formula; space group; theory; remark; hole mass (harmonic mean over directions) [m_e]
K2CsSbO4; I-4; DFT-LDA; doubtful; 2.198
orthorhombic GaAl4N5; Imm2, No. 44; N12; -; 0.943